Calculated properties

## CaSrSi (No. 62)
the study of doping limits (r2SCAN, against HSE06's band edges) results
n-type doping limit below the conduction-band bottom: -0.74 eV
p-type doping limit above the valence-band top: -0.23 eV

## GaCoMnV (No. 216)
r²SCAN results
energy of formation: -0.19 eV per atom